With transition-state theory on optB88-vdW//r2SCAN+rVV10 (no better than guessing on published processes), we obtain for the initial uptake of (cyclopentadienyl)tris(dimethylamido)hafnium after the inhibitor C6H6 (100 Pa; a layer with a one-molecule gap in each cell wherever it stays) on bare Ru(0001) surface relative to amorphous HfO2 with 6.7 OH nm⁻² (precursor partial pressure 10 Pa) (remark: r2SCAN+rVV10 missed its lab check on sticking probabilities; first steps on ideal surfaces, not a film's selectivity; one patch of a glass that a learned potential made; this approach missed its lab check on selectivity; uptake on Ru(0001) is rough) a log10[uptake rate on Ru(0001) / uptake rate on HfO2] at 150 °C of -1.5.